DFT results

| Crystal | Space group | Case | Method | Remark | Equilibrium activation energy of diffusion by V vacancies, from its most stable site (V-rich) [eV] | Equilibrium activation energy of diffusion by V vacancies, from its most stable site (N-rich) [eV] |
|---|---|---|---|---|---|---|
| hexagonal NV | #187 | rhenium impurity atoms dissolved, chemical potentials bounded by the elemental phases or spontaneous vacancy formation, competing compounds not considered | PBEsol on r²SCAN geometries | the same calculation in r2SCAN missed its lab check | 7.33 | 4.57 |